Calculated properties

Crystal & Symmetry & System & Method & Remark & Result & experiment \\
\hline
Al2O3 & R3m & - & PBE0@PBE & - & calculated Eg (direct) 6.753 eV & Al2O3 (α (sapphire), R-3c): band gap 8.8 eV \\
InGaBi2 & - & (001) film, about 15 Å thick, with As for the outermost Bi & PBEsol & - & work function 5.1 eV & - \\
Ta2NbC3 & P-3m1 & point defect N_{C} (next to 3 Nb and 3 Ta), 1 out of 12 & r2SCAN & - & energy of substitution -1.0 eV & - \\
Co2Pd(11-20) & P-3m1 & 3.9 Å thick film & PBE & - & surface energy per unit area 1.9 J/m2 & - \\
Ga2AlInO6 & Cm & - & PBE & doubtful & mh* (harmonic average over directions) 4.309 m0 & - \\
InGaAlAs3(010) & Cm & 6.2 Å thick film & PBE & - & IP 5.1 eV & - \\
In6SbAs2P3 & P31m & (10-10) surface, 19.5 Å film & HSE06 & - & CBM depth below vacuum 4.0 eV & - \\
Ca2CuO3(001) & Immm & 6.0 Å thick film & PBEsol & - & work function 2.6 eV & - \\